Computed values

orthorhombic Ag-Zn-Sn compound Ag3Zn3Sn2 (Pmm2), aluminum atom occupying a tin lattice site (AlSn) (site 2 of 2), substituted fraction x = 1/8; DFT-PBE (remark: doubtful); substitution energy -0.22 eV
trigonal C5Si4Sn (P3m1), phosphorus atom occupying a carbon lattice site (PC) (site 3 of 5), substituted fraction x = 1/20; DFT (LDA) (remark: doubtful); substitution energy 1.51 eV